Calculated properties

According to LDA, Sn2SiGeO8 [Immm] has a hole effective mass (harmonic mean over directions) of 1.301 m0, a Hill shear modulus of 120.7 GPa, an E<sub>VRH</sub> of 310.8 GPa, an ω<sub>max</sub>(Γ) of the simulation cell of 823.8 cm^-1 and a formation energy referenced to the Cmmm phases of SnSiO<sub>4</sub> and SnGeO<sub>4</sub> of 2.771 meV/atom. According to PET-OMAD-S (machine-learned potential), a neutral Mg vacancy defect (site 6 of 6) in trigonal intermetallic MgAg [P3m1] (48-atom supercell, Mg-rich conditions) has a ΔE<sub>f</sub> of 1.1 eV. According to r²SCAN, a sheet of WMoSe4 [Pmma] (2 layers) has an electron affinity (EA) of 3.9 eV. At the GGA-PBEsol level, the (11-20) surface of CoNiCu [P3m1] (6.2 Å film) shows a surface energy σ of 2.5 J/m². According to GGA-PBE, a neutral Ca vacancy in CaGa2 [P63/mmc] (24-atom cell, Ga-rich) has a ΔE<sub>f</sub> of 0.5 eV. At the PET-MAD-S 1.6 (machine-learned potential) level, Cd3HgTe4 [P-43m] shows a compression modulus of 37 GPa. At the GGA-PBEsol level, a (100)-oriented surface of orthorhombic AlGa<sub>2</sub>SbAs<sub>2</sub> [Imm2] (4.1 Å slab) shows an electron affinity (EA) of 4.0 eV. According to PBE+D3, InGaPSb [P3m1] has a calculated ε(lowest unoccupied) − ε(highest occupied) of 0.000 eV. At the GGA-PBE level, monoclinic Pt<sub>5</sub>Ni<sub>3</sub>GeSi<sub>7</sub> [Pm] shows a formation energy of -0.6 eV atom⁻¹. According to HSE06@PBE, the (11-20) surface of AlGaP2 [P3m1] (5.8 Å film) has an IP of 6.2 eV. At the GGA-PBE level, GeSiSO3 [P1] shows an electron band mass of 0.56 m0. At the HSE06@PBE level, tetragonal Ge<sub>2</sub>SiN<sub>4</sub> [I-42d] shows a calculated largest energy gap near the Fermi level of 4.141 eV and a calculated ε(lowest unoccupied) − ε(highest occupied) of 4.141 eV. At the GGA-PBE level, HfSnSe4 [Pc] shows a cell volume per atom of 25 Å^3/atom. According to GGA-PBEsol, a neutral P vacancy defect (next to 2 B) in tetragonal B<sub>3</sub>AlP<sub>4</sub> [P-4m2] (supercell of 32 atoms) has a calculated largest energy gap near the Fermi level of 0.451 eV and a calculated ε(lowest unoccupied) − ε(highest occupied) of 0.000 eV. According to GGA-PBE, monoclinic indium aluminum oxide (InAlO<sub>3</sub>) [Cm] has a cell volume per atom of 12 Å^3/atom. At the r²SCAN+D3(BJ)+SOC level, Cl substituting for S (next to 1 Ge and 2 Sn) in SnGeS3Se [C2/m] (1 in 12) (remark: doubtful: it includes the strain energy of another functional's geometry) shows a substitution energy E<sub>sub</sub> of -0.8 eV. At the vdW-DF-cx level, substitutional Br on the S site (site 3 of 4) in trigonal ordered In<sub>0.25</sub>Ga<sub>0.75</sub>S [P3m1] (1 out of 16) (remark: doubtful: the moment doesn't fit the electron count, so bands are partly filled on this k-mesh) shows a calculated largest energy gap near the Fermi level of 0.894 eV and a calculated ε(lowest unoccupied) − ε(highest occupied) of 0.000 eV. At the revPBE level, Cd4SeS3 [Pm-3m] (remark: doubtful: it includes the strain energy of another functional's geometry) shows a formation energy of -0.4 eV atom⁻¹. According to GGA-PBEsol, substitutional La on the Zr site in tetragonal ordered Hf<sub>0.25</sub>Zr<sub>0.5</sub>Ti<sub>0.25</sub>O<sub>2</sub> [P-42m] (1 out of 4) has a M<sub>tot</sub> per cell of 0.999 μ_B and a largest on-site spin moment of 0.108 μ_B. At the GGA-PBEsol level, substitutional P on the As site in tetragonal Ba-122 (1 out of 10) shows a lattice parameter along the a axis of 3.905 Å, a c lattice constant of 12.36 Å, an average distance from the dopant site to its 4 nearest neighbors of 2.175 Å and a relative change in mean atomic volume of -0.807 %. At the HSE06@PBE level, the (100) surface of orthorhombic MgGeN2 [Pna21] (8.2 Å film) shows an IP of 5.8 eV. At the LDA level, rhombohedral ordered In<sub>0.8</sub>Al<sub>0.2</sub>P<sub>0.6</sub>As<sub>0.4</sub> [R3m] shows an elastic constant C<sub>13</sub> of 39.74 GPa, an elastic constant C<sub>33</sub> of 130.2 GPa, an elastic constant C<sub>44</sub> of 29.17 GPa, a ν (Hill average) of 0.292, a Vickers hardness (empirical model) of 5.025 GPa and a speed of sound (longitudinal, polycrystalline) of 4.824 km/s. According to HSE06@PBE, a (10-10)-oriented surface of wurtzite magnesium telluride [P6<sub>3</sub>mc] (4.0 Å slab) has an electron affinity (EA) of 2.7 eV. At the WC level, a (001)-oriented surface of cubic palladium monosilicide [P2<sub>1</sub>3] (9.8 Å slab) (remark: doubtful: it includes the strain energy of another functional's geometry) shows a surface energy σ of 0.9 J/m².